Calculated properties

With r²SCAN, we obtain for Ca on Si's site in RuSi (space group Pm-3m) (remark: not checked against measurements; may not be converged with the cell's size) a solution energy of Ca relative to bulk Ca and bulk Si of 1.18 eV.
Calculations on a single interstitial Ga atom in a-ZrO2 (defect charge +1, E_F at mid-gap, mean over cells (lowest-energy site in each)) with r2SCAN+rVV10 on r2SCAN geometries (remark: not checked against measurements; a learned potential made the glass) yield a solution energy relative to bulk Ga of 0.12 eV and a dissolution energy with respect to a free Ga atom of -2.92 eV.
Calculations on a Mg atom occupying an Al lattice site in hexagonal Ta2AlC (space group P63/mmc) with optB86b-vdW on r2SCAN geometries (remark: not checked against measurements) yield a solution energy of Mg relative to bulk Mg and bulk Al of 0.92 eV.
With DD-PBE0 on r2SCAN geometries, we obtain for a single interstitial Rh atom in a-TeO2 (defect charge +2, E_F at mid-gap, mean over cells (lowest-energy site in each)) (remark: not checked against measurements; a learned potential made the glass) a dissolution energy with respect to a free Rh atom of -3.45 eV.
With r2SCAN on r2SCAN+rVV10 geometries, we obtain for one Ne atom in vitreous HfAl2O5 (site of lowest insertion energy in one supercell, nearest atom of the unperturbed glass 2.23 Å from its center, tightest contact Ne–O 2.37 Å) (remark: not checked against measurements; a learned potential made the glass) an insertion energy (from the gas phase, negative when bound) of 0.79 eV.
With r2SCAN+rVV10 on rescaled r2SCAN geometries, we obtain for a Cl interstitial defect in hexagonal Ti2AlN (space group P63/mmc) (Cl incorporated from HCl with loss of H2, at its preferred site coordinated to 2 Ti and 3 Al) (remark: not checked against measurements) a solution energy without ZPE correction of 2.74 eV and an energy of dissolution (r2SCAN ZPVE included) of 2.75 eV.
With optB86b-vdW on r2SCAN geometries, we obtain for a Be atom occupying a vanadium lattice site in hexagonal vanadium(III) nitride (VN) (space group P-6m2) (remark: not checked against measurements; a structure wasn't relaxed in its final electronic state) a solution energy of Be relative to bulk Be and bulk V of 3.51 eV.
Calculations on a Zn atom occupying a W lattice site in hexagonal tungsten monocarbide (WC) (space group P-6m2) with optB86b-vdW on r2SCAN geometries (remark: not checked against measurements) yield a solution energy of Zn relative to bulk Zn and bulk W of 4.79 eV.
With PBEsol on r2SCAN geometries, we obtain for a Zr atom occupying a Si lattice site in hexagonal dipalladium silicide (Pd2Si) (space group P-62m) (lowest-energy inequivalent site) (remark: not checked against measurements) a solution energy of Zr relative to bulk Zr and bulk Si of 0.84 eV.
With HSE06 on r2SCAN geometries, we obtain for an extra Hf atom in hydrogenated amorphous silicon nitride (SiN:H) with 20% H (charge +1, Fermi level at mid-gap, mean over cells' lowest sites) (remark: not checked against measurements; the glass is a bond-switching model; the glass settled further in some cells) a dissolution energy with respect to a free Hf atom of -5.30 eV.
Calculations on a Be atom occupying an Al lattice site in tetragonal titanium trialuminide (TiAl3) (space group I4/mmm) (lowest-energy inequivalent site) with RPBE on r2SCAN geometries (remark: not checked against measurements) yield a solution energy of Be relative to bulk Be and bulk Al of 0.92 eV.
With rev-vdW-DF2 on r2SCAN+rVV10 geometries, we obtain for one Kr atom in amorphous MgSiO3 (at one cell's lowest site, centred 2.69 Å from the nearest atom of the undisturbed glass, closest contact Kr to O 2.85 Å) (remark: not checked against measurements; a learned potential made the glass; bonds of the glass change; counted from a lower form of the glass) an insertion energy (from the gas phase, negative when bound) of 0.14 eV.
Calculations on a Cr atom occupying a Ta lattice site in trigonal tantalum heminitride (Ta2N) (space group P-31m) (Δμ_i ≤ 0 and vacancy E_f ≥ 0 as the only bounds on the rich limits, no limits from other compounds) with r²SCAN (remark: not checked against measurements) yield a heat of solution of bulk chromium at the Ta-rich limit of 1.40 eV and a heat of solution of bulk chromium at the N-rich limit of -0.14 eV.
With optB86b-vdW on r2SCAN geometries, we obtain for a Sn atom occupying a Si lattice site in orthorhombic rhodium monosilicide (RhSi) (space group Pnma) (remark: not checked against measurements) a solution energy of Sn relative to bulk Sn and bulk Si of 1.37 eV.
Calculations on a Zn interstitial defect in cubic hafnium(IV) carbide (HfC) (space group Fm-3m) with PBEsol on r2SCAN geometries (remark: not checked against measurements) yield a solution energy of Zn relative to bulk Zn of 6.39 eV.
Calculations on O trapped at a vacancy of Ta in Ta5N6 (space group P63/mcm) (the lowest of the inequivalent Ta sites, O next to 2 Ta and 4 N, including the vacancy's formation, O taken from H2O with release of H2, removed Ta referred to the pure element) with PBEsol on rescaled r2SCAN geometries (remark: not checked against measurements; the real crystal is probably full of vacancies, unlike this ideal one; a site further from the vacancy may bind it more) yield a solution energy without ZPE correction of 4.46 eV and an energy of dissolution (r2SCAN ZPVE included) of 4.27 eV.
Calculations on a W atom occupying a Sc lattice site in cubic ScAl (space group Pm-3m) (Δμ_i ≤ 0 and vacancy E_f ≥ 0 as the only bounds on the rich limits, no limits from other compounds) with r²SCAN (remark: not checked against measurements) yield a heat of solution of bulk tungsten at the Sc-rich limit of 2.39 eV and a heat of solution of bulk tungsten at the Al-rich limit of 1.40 eV.
Calculations on a Mn atom occupying a N lattice site in tetragonal Ta4N5 (space group I4/m) (lowest-energy inequivalent site, rich limits bounded by the elemental phases or spontaneous vacancy formation, competing compounds not considered) with optB86b-vdW on r2SCAN geometries (remark: not checked against measurements) yield a heat of solution of bulk manganese at the Ta-rich limit of 0.92 eV and a heat of solution of bulk manganese at the N-rich limit of 2.97 eV.
Calculations on Cr on Pt's site in PtAl2 (space group Fm-3m) (rich limits set by the pure elements or spontaneous vacancies, ignoring other compounds) with r²SCAN (remark: not checked against measurements) yield a heat of solution of bulk chromium at the Pt-rich limit of 4.16 eV and a heat of solution of bulk chromium at the Al-rich limit of 1.26 eV.
Calculations on substitutional Ir in cubic elemental tantalum (Ta) (space group Im-3m) with optB86b-vdW on r2SCAN geometries (remark: not checked against measurements) yield a solution energy of Ir relative to bulk Ir of -1.78 eV.
With PBEsol on r2SCAN geometries, we obtain for one additional Ga atom in a densified amorphous SiO2 network (charge state q = 0, lowest-energy site per supercell, averaged over supercells) (remark: not checked against measurements; the glass is a bond-switching model) a solution energy relative to bulk Ga of 2.60 eV and a dissolution energy with respect to a free Ga atom of -0.46 eV.
With PBEsol on r2SCAN geometries, we obtain for a Be atom occupying a Mo lattice site in orthorhombic molybdenum hemicarbide (Mo2C) (space group Pbcn) (remark: not checked against measurements) a solution energy of Be relative to bulk Be and bulk Mo of 1.37 eV.
Calculations on a single interstitial Ir atom in a-La2Hf2O7 (defect charge +2, E_F at mid-gap, mean over cells (lowest-energy site in each)) with DD-PBE0 on r2SCAN geometries (remark: not checked against measurements; a learned potential made the glass; the glass settled further in some cells) yield a dissolution energy with respect to a free Ir atom of -3.84 eV.
With rev-vdW-DF2 on r2SCAN+rVV10 geometries, we obtain for one He atom in amorphous Hf2Si2O5N2 (at one cell's lowest site, centred 2.55 Å from the nearest atom of the undisturbed glass, closest contact He to O 2.59 Å) (remark: not checked against measurements; a learned potential made the glass; a structure isn't fully relaxed) an insertion energy (from the gas phase, negative when bound) of 0.09 eV.
With r2SCAN+rVV10 on r2SCAN geometries, we obtain for a single interstitial Mn atom in a-Si3N4 (defect charge +1, E_F at mid-gap, mean over cells (lowest-energy site in each)) (remark: not checked against measurements; a learned potential made the glass; the guest binds to a flaw of the glass in some cells) a solution energy relative to bulk Mn of 0.25 eV and a dissolution energy with respect to a free Mn atom of -3.20 eV.
With RPBE on r2SCAN geometries, we obtain for a Fe atom occupying a B lattice site in hexagonal titanium diboride (TiB2) (space group P6/mmm) (Δμ_i ≤ 0 and vacancy E_f ≥ 0 as the only bounds on the rich limits, no limits from other compounds) (remark: not checked against measurements; may not be converged with the cell's size) a heat of solution of bulk iron at the Ti-rich limit of 3.22 eV and a heat of solution of bulk iron at the B-rich limit of 4.78 eV.
Calculations on a Na atom occupying an Al lattice site in hexagonal Ti2AlC (space group P63/mmc) with optB86b-vdW on r2SCAN geometries (remark: not checked against measurements; a structure wasn't relaxed in its final electronic state) yield a solution energy of Na relative to bulk Na and bulk Al of 2.81 eV.
Calculations on an Ir atom occupying a Zr lattice site in cubic zirconium(IV) carbide (ZrC) (space group Fm-3m) (Δμ_i ≤ 0 and vacancy E_f ≥ 0 as the only bounds on the rich limits, no limits from other compounds) with r²SCAN (remark: not checked against measurements) yield a heat of solution of bulk iridium at the Zr-rich limit of 3.69 eV and a heat of solution of bulk iridium at the C-rich limit of 2.54 eV.
Calculations on a single interstitial Ir atom in a-LaAlO3 (defect charge -1, E_F at mid-gap, mean over cells (lowest-energy site in each)) with r²SCAN (remark: not checked against measurements; a learned potential made the glass) yield a solution energy relative to bulk Ir of 3.64 eV and a dissolution energy with respect to a free Ir atom of -3.47 eV.
With RPBE on r2SCAN geometries, we obtain for an Au atom occupying a Nb lattice site in tetragonal niobium trialuminide (NbAl3) (space group I4/mmm) (Δμ_i ≤ 0 and vacancy E_f ≥ 0 as the only bounds on the rich limits, no limits from other compounds) (remark: not checked against measurements) a heat of solution of bulk gold at the Nb-rich limit of 1.83 eV and a heat of solution of bulk gold at the Al-rich limit of 0.15 eV.
Calculations on Mg on Ti's site in RuTi (space group Pm-3m) (rich limits set by the pure elements or spontaneous vacancies, ignoring other compounds) with PBEsol on r2SCAN geometries (remark: not checked against measurements; may not be converged with the cell's size) yield a heat of solution of bulk magnesium at the Ru-rich limit of -0.50 eV and a heat of solution of bulk magnesium at the Ti-rich limit of 1.01 eV.
Calculations on a Bi atom occupying a C lattice site in trigonal ditantalum carbide (Ta2C) (space group P-3m1) with optB86b-vdW on r2SCAN geometries (remark: not checked against measurements) yield a Bi impurity formation energy, referenced to bulk Bi and diamond of 10.76 eV.